Computed values

triclinic Ni8CrNb15O48 [P1, no. 1] by r2SCAN+U → G-modulus 77 GPa, Young's modulus (Y) 201 GPa
triclinic KB2C4N [P1, no. 1], (001) face by r2SCAN+rVV10 → surface formation energy 0.41 J/m²
hexagonal TiNiSi [P-62m, no. 189] by DFT-r2SCAN (remark: the magnetic order is undecided) → net spin moment 0.05 μ_B/atom
Fe3Pd8 [C2/m], (112) surface by DFT-r2SCAN → surface formation energy 1.75 J/m²
rhombohedral AgMg6AlSn8(BO3)16 [R-3, no. 148] by DFT-r2SCAN → computed bandgap 1.78 eV
cubic In3AlSb4 [P-43m, no. 215] by r2SCAN+rVV10 → B_0 49 GPa
monoclinic Zn6PtO8 [C2/m, no. 12] by DFT-HSE06 → net spin moment 0.00 μ_B/atom
trigonal RuIrZn6 [P-3m1, no. 164], (0001) face by the study of adsorption in HSE06 (starting from r2SCAN's structures) → ΔE_C* (HSE06) 4.10 eV, CH3 adsorption energy (HSE06) 0.91 eV, HSE06 adsorption energy difference E_ads(C) − E_ads(CH3) 3.19 eV